DFT results

Calculations on the ligand redistribution NiHCl(g) + BH3(g) → NiH2(g) + BH2Cl(g) with collision-limit rate theory on PBE0-D3(BJ)//ωB97X-D3(BJ) (remark: not checked against measurements; no saddle was found, and the real rate may be far lower; a ground state's spin is unsure; the pair may be trapped as a complex) yield a log10 k∞ at 100 °C (upper limit, k∞ in cm³ molecule⁻¹ s⁻¹) of -15.9, a log10 k∞ at 200 °C (upper limit, k∞ in cm³ molecule⁻¹ s⁻¹) of -14.5, a log10 k∞ at 300 °C (upper limit, k∞ in cm³ molecule⁻¹ s⁻¹) of -13.5 and a log10 k∞ at 400 °C (upper limit, k∞ in cm³ molecule⁻¹ s⁻¹) of -12.8.
Calculations on amorphous solid Co2Si (rapidly quenched liquid, ferromagnetic starting configuration, no atomic motion, two spin channels as parallel conductors) with LDA + Kubo-Greenwood on PBEsol geometries (remark: the same calculation in PBEsol missed its lab check on glasses; spin mixing could raise it; a learned potential made the glass) yield a residual electrical resistivity of 152 μΩ·cm.
Calculations on H_i–Ti_Al in AlN (charge +1, spin 1/2, about Cs symmetry, nucleus: Al with 4 N at 1.88 to 1.90 Å, 3.21 Å from the atom with the most spin) with PBEsol on HSE06 geometries (remark: this charge is never the stable one; the isotropic part lacks core polarization) yield an isotropic hyperfine parameter a for ²⁷Al of 19.5 MHz and a ²⁷Al anisotropic hyperfine constant b (A∥ = a + 2b) of 1.48 MHz.
Calculations on a Zn atom (bonded to 4 O at 1.91 to 2.07 Å) in amorphous Ga-Zn oxide (Ga:Zn = 5:1) (defect-free, quenched sample 3) with r2SCAN with semicore states (remark: such values missed their lab check; a learned potential made the glass) yield a ⁶⁷Zn NMR quadrupolar coupling parameter C_Q of -12.9 MHz.
Calculations on a Zn atom (bonded to 4 O; 2.35 Å from the defect) at interstitial H (charge +1; as a hydroxyl; nearest metals Zn at 2.4 Å, Zn at 2.4 Å, Zn at 2.6 Å, Zn at 2.6 Å and In at 2.6 Å) in amorphous InZnO_x (In/Zn = 1/3) with HSE06 on r2SCAN geometries (remark: such values missed their lab check; a learned potential made the glass) yield a ⁶⁷Zn NMR quadrupolar coupling parameter C_Q of -19.5 MHz.
Calculations on interstitial Ag in wurtzite InN in P63mc (with chemical potentials relative to the elements of -0.19 eV for Ag) with r2SCAN with HSE06 band edges (remark: an unsure finite-size correction; a lower state may be missing; not checked against measurements) yield a defect formation energy ΔHD,q (q = +1, EF = EV) of 2.58 eV and a defect formation energy with EF halfway between the VBM and CBM of 2.92 eV.
Calculations on a Ga atom (bonded to 4 O; 3.43 Å from the defect) at an O vacancy holding one H (charge +1; as H on metal; the missing O was bonded to 2 In and 2 Ga; nearest metals Ga at 1.9 Å, In at 2.3 Å, Ga at 2.4 Å, In at 2.5 Å and Ga at 3.4 Å) in amorphous InGaO_x (In/Ga = 3/1) with DFT-r2SCAN (remark: such values missed their lab check; a learned potential made the glass; the structure isn't a minimum in HSE06; includes a lasting rearrangement of the glass) yield a ⁷¹Ga NMR quadrupolar coupling parameter C_Q of 14.1 MHz and an asymmetry parameter of the nuclear quadrupole interaction of 0.39.
Calculations on an O atom (bonded to 1 H at 0.97 Å and 2 Hf at 2.13 to 2.18 Å; bonded to the added H; 4.4 Å into the amorphous HfO2 from the interface) at an O vacancy with added H (charge +3; 5.1 Å into the amorphous HfO2 from the interface) in a stack of amorphous HfO2 on amorphous InGaZn4O7 with HSE06 ΔSCF (remark: atoms' shifts narrowly missed their lab check; one small model of the interface; includes a wider rearrangement of the stack; atoms move off their sites; the passivant doesn't stay bonded at the defect; the defect has rebonded away from its first site) yield an O 1s binding energy shift relative to the average inside the defect-free amorphous HfO2 of 2.22 eV.
Calculations on the reaction AlHF2* → AlHF* + F* on Ir(111) with optB88-vdW//rev-vdW-DF2 (remark: the same calculation in rev-vdW-DF2 missed its lab check; a bond is so stretched that an adsorbate may be little more than its pieces; no saddle was found on the path; the top lies below the separated reactants or products) yield a proposed-path barrier height above the adsorbed initial state of 1.13 eV.
Calculations on the homogeneous gas reaction in which Pt(CH3)2(CO)2 oxidatively adds SiH2Cl2 to afford Pt(SiH2Cl)(CH3)2Cl(CO)2 with transition-state theory with Eckart tunneling on PW6B95-D3(BJ)//ωB97X-D3(BJ) (remark: the same calculation in ωB97M-V missed its lab check on rates; part of the path wasn't followed, so the barrier may be higher; may be far slower at low pressure) yield a log₁₀ of the second-order rate constant (cm³ molecule⁻¹ s⁻¹) in the infinite-pressure limit at 100 °C of -38.1, a log₁₀ of the second-order rate constant (cm³ molecule⁻¹ s⁻¹) in the infinite-pressure limit at 200 °C of -33.3, a log₁₀ of the second-order rate constant (cm³ molecule⁻¹ s⁻¹) in the infinite-pressure limit at 300 °C of -30.2 and a log₁₀ of the second-order rate constant (cm³ molecule⁻¹ s⁻¹) in the infinite-pressure limit at 400 °C of -27.9.
Calculations on the recoil ejection of AlF from the surface of (111) surface of aluminum, initially bare, with 10.9 fluorine atoms added per square nanometer (outward momentum normal to the surface imparted to the entire AlF moiety, attached via 4 Al–F bonds with its Al lying 1.55 Å beneath the topmost atom, 0.83 nm² simulation cell, 0 K) with RPBE on r2SCAN geometries (remark: the same calculation in r2SCAN missed its lab check on differences between elements' cohesive energies) yield an energy required to fully detach neutral AlF without re-optimisation of either fragment of 6.19 eV.
With r2SCAN+rVV10, we obtain for polar orthorhombic (Pca21) Hf0.5Zr0.5O2 with Sr on 3.12% of the cation sites and compensating vacancies on 1.56% of the O sites ((111) film at -2% biaxial strain, one quasi-random Zr16Hf15SrO63 cell, uniform polarization reversal through the tetragonal structure) (remark: the tetragonal structure is distorted) a V‡ per cation site of 33.35 Å³ and a calculated Eg (at the transition state) of 4.1 eV.
With DFT-r2SCAN, we obtain for silicon-doped GaAlAs2 (P-4m2) containing 6.8×10²⁰ cm⁻³ of substitutional Si_Al (6.25% of that sublattice) (periodically doped ordered alloy, neutral impurities, r2SCAN cell parameters from before doping) (remark: not checked against measurements; rough, as the carriers share unlike valleys) a mean linear eigenstrain of the cell of 0.002 %, a c-axis lattice strain upon cell relaxation of 0.066 %, a relative change in lattice parameter perpendicular to c at zero stress of -0.031 %, a relative change in lattice parameter per unit dopant concentration of 0.02 Å³ and a calculated band gap change due to dopant-induced lattice strain alone of -0.002 eV.
Calculations on Sb_Zn in ZnTe (overall spin moment 1 μB when the defect charge is 0, 0 μB when it is -1) with DD-r2SCAN yield a total mass-weighted distortion ΔQ (0/-1) of 12.47 amu^½ Å and a maximum displacement of any atom between the q = 0 and q = -1 geometries of 1.30 Å.
With r2SCAN+rVV10, we obtain for Co substituting for Ti at the coincidence interface of C54 TiSi2(001) with two sheets of graphene (solute coverage 1 atom/0.59 nm², coincidence of 1:4 surface cells, twist angle 0.1°, in-plane strain in graphene of -2.8% and -3.4%, axes ordered a < b < c) (remark: the same calculation in r2SCAN missed its lab check; an idealized interface, with no sites tried inside the graphene; the fracture surfaces are metastable) a Rice-Wang embrittlement energy per solute atom, signed negative for embrittlers and positive for cohesion enhancers, solute ending up on the TiSi2 fracture surface of -0.49 eV and a change in Griffith work of interfacial separation due to the solute, per unit area, solute on the TiSi2 free surface after cleavage of -0.13 J/m^2.
With r2SCAN+rVV10, we obtain for the reaction Sn(tfac)* + F* + Htfac(g) → Sn(tfac)2* + HF(g) (tfac = trifluoroacetylacetonate) at a top Sn atom (originally bonded to 6 F) on SnF4(001) (1.65 nm² cell) (remark: not checked against measurements) a ΔE_uptake of the ligand of 0.12 eV.
With DD-RSH-CAM, we obtain for interstitial P in Al4Sb3As in P-43m (an ordered alloy) (remark: a lower state may be missing; the guest may have taken a host atom's site; spin-orbit coupling matters here, and is left out; a charge may not be stable; this method missed its lab check) an E(3+/1+) - E_VBM of 0.26 eV and an E_CBM - E(3+/1+) of 1.21 eV.
Calculations on (2,4-dimethylpentadienyl)(ethylcyclopentadienyl)ruthenium adsorbed on bare α-MoO3(010) (associative (non-dissociative) adsorption at 0.77 nm⁻²) with r2SCAN+rVV10 (remark: the gap nearly closes, so it's sensitive to the cell and method) yield a Bader charge on the adsorbate (net, positive for electron loss) of 0.73 e, a ΔE_vac on adsorption of -2.32 eV and an adsorbate magnetic moment, Hirshfeld spin analysis, magnitude of 0.74 Bohr magnetons.
Calculations on an O atom (bonded to 3 In at 2.07 to 2.17 Å) in amorphous InGaO_x (In/Ga = 2/1) (quenched structure 4, no defects) with r2SCAN with semicore states (remark: such values missed their lab check; a learned potential made the glass) yield a nuclear quadrupole coupling constant C_Q of ¹⁷O of 3.23 MHz.
With r2SCAN ΔSCF on r2SCAN+rVV10 geometries, we obtain for a surface Ti atom (bonded to 5 O, and to O of the adsorbate; 1.3 Å below the adsorbate-free surface's top heavy atom; one of 2 alike) beside reacted acetic acid (split into C2H3O2 (on Ti) and H (on O)) on clean rutile TiO2(110) surface (0.87 nm⁻² coverage) (remark: its calibration, in a metal, may not carry over; other products may be lower; less sure, as electrons probably drifted into a level that the hole pulls down; less sure for a transition metal in a compound) a binding energy Eb of the titanium 2p3/2 level with respect to the vacuum level of the surface without adsorbates (calibrated to one measured line) of 463.94 eV.
With HISS, we obtain for W_i in α-Al2O3 (M_tot = 0 μ_B at q = +6, M_tot = 1 μ_B at q = +5, metastable state at q = +5) (remark: the same atoms are lower as another defect; one charge is never the lowest (negative U); an unsure charge correction; such barriers missed their lab check, and real ones can be far lower) a hole capture barrier Eb (classical, CCD, initial charge state q = +5) of 0.07 eV and a Marcus activation energy for hole capture by the defect in charge state +5 of 0.07 eV.
With LAK on r2SCAN geometries, we obtain for an O atom (bonded to 2 In and 2 Zn at 1.97 to 2.25 Å) (the lower in coupling of 2 such) in amorphous InZnO_x (In/Zn = 1/2) (quenched structure 4, no defects) (remark: such values missed their lab check; a learned potential made the glass) a nuclear quadrupole coupling constant C_Q of ¹⁷O of -3.07 MHz.
Calculations on rs-ZnO with 25 cation% Na and 25 cation% In (fully relaxed Zn24Na12In12O48 supercell, one special quasi-random structure) with r2SCAN+rVV10 (remark: this method missed its lab check) yield an energy difference from the wurtzite phase, E − E_wurtzite of -148.8 meV per formula unit.
Calculations on one adsorbed rhodium atom at a step with a triangular microfacet (B type) on the (111) surface of platinum with DFT-PBEsol (remark: functionals disagree on its spin) yield an E(step foot) − E(terrace) of -0.932 eV.
With r2SCAN with half a core hole, we obtain for an O atom (neighbours Zn at 1.96 Å (which has 4 O), Ga at 2.03 Å (5 O), In at 2.11 Å (6 O), In at 2.33 Å (6 O)) in In-Ga-Zn oxide (amorphous, 2:3:1 metal atomic ratio) (pristine structure from quench run 6, 1 eV line broadening, absolute energy scale set by the measured peak of ZnO) (remark: not checked against measurements; a learned potential made the glass) an O K-edge absorption cross section at the 1st of 4 peaks of 1.06 Mb, a cross section at the 2nd of 4 maxima in the O K-edge NEXAFS of 0.84 Mb, a peak absorption cross section σ_peak at the oxygen K edge (3rd peak out of 4) of 0.84 Mb and an O K-edge XAS peak cross-section (peak 4 of 4) of 0.40 Mb.
With DFT-r2SCAN, we obtain for an extra Ga atom in amorphous La2Si2O7 (charge +2, Fermi level at mid-gap, mean over cells' lowest sites) (remark: not checked against measurements; a learned potential made the glass) a heat of solution relative to bulk Ga of 0.53 eV and a solution energy relative to a free Ga atom of -2.31 eV.
With RPBE on r2SCAN geometries, we obtain for solute Ti atoms in orthorhombic Ni2Si in #62 (Δμi ≤ 0 and vacancy E_f ≥ 0 as the only bounds on the rich limits, no limits from other compounds) (remark: the same calculation in r2SCAN missed its lab check) an equilibrium activation energy Q for diffusion via Ni vacancies in the Ni-rich limit, measured from its lowest-energy site of 3.63 eV and an equilibrium Ea for Ni-vacancy-assisted diffusion from the ground-state site, Si-rich of 1.65 eV.
With r2SCAN+rVV10, we obtain for a bilayer of MoSiGeN4 (N-Si-N-Mo-N-Ge-N from the bottom) on MoSiGeN4 (N-Ge-N-Mo-N-Si-N from the bottom) in AbBcBbA CbBaBbC stacking (stacking notation starts at the bottom, capitals mark anions) (remark: not checked against measurements) a ΔE vs. AbBcBbA BaAcAaB stacking of 49.41 meV per unit cell, a van der Waals gap (distance between facing atomic planes) of 3.126 Å, a rigid-layer shear mode frequency of 8.8 cm⁻¹ and an interlayer breathing mode of rigid layers of 28.8 cm⁻¹.
With r2SCAN+rVV10, we obtain for a gain peak (mostly the C-C stretch of CH bonded to two C and Ru) in the infrared difference spectrum (after less before, reacting groups only, field normal to the surface, 20 cm-1 line width) of the step O-H* + Ru(EtCp)(dmpd) → O-Ru(EtCp)* + Hdmpd (dmpd = 2,4-dimethylpentadienyl) on hydroxylated m-HfO2(-111) (2.3 terminal OH and 2.3 μ-OH per nm²) (supercell cross-section 1.3 nm²) (remark: such values missed their lab check in r2SCAN+rVV10; the product may have lower forms) a vibrational frequency in the harmonic approximation of 1376 cm⁻¹.
Calculations on SiH4* dissociation into SiH3* and H* on Si-terminated TaSi2(10-12) with 7.9 preadsorbed Br atoms per nm² (cell cross-section 1.53 nm^2) with rev-vdW-DF2 (remark: this method missed its lab check on clean surfaces' barriers; the surface itself rearranges; an adsorbed state may be short-lived; the layer has a lower arrangement that the search missed; the layer rearranges into a higher form than its reference, and a lower one may exist; may include a further rebuilding of the surface; getting through the layer probably has a higher barrier) yield an activation energy of the reverse reaction from the separately adsorbed products of 0.61 eV.
Calculations on one He atom in amorphous-phase In2O3 (at one cell's bottleneck, in a ring of 3 In and 3 O atoms, centred 1.84 Å from the nearest atom of the undisturbed glass, closest contact He to O 1.99 Å) with r2SCAN on r2SCAN+rVV10 geometries (remark: not checked against measurements; a learned potential made the glass; bonds of the glass change) yield a permeation activation energy EP (maximum along the most favorable pathway through the glass, measured from the free gas) of 1.95 eV and an overall diffusion barrier along the optimal minimum-energy path (MEP) through the glass, referenced to the lowest-energy site of 1.43 eV.
With DFT-r2SCAN, we obtain for in-plane Al diffusion at the Ir(111)/TiN(111) coincidence interface (N-terminated TiN) (domain-matched at 16:13 surface unit cells, 13.9° twist, TiN carrying strains of 0.8% and 0.8%) (remark: this method missed its lab check; an idealized interface) an energy of substitutional Al relative to the lowest-energy Al configuration there of 0.00 eV, a relative stability of the Al_Ir–V_Ir pair (energy above the most stable Al state there) of 0.71 eV and a ΔE_int for Al (interstitial or interstitialcy, relative to the most stable Al state there) of 0.17 eV.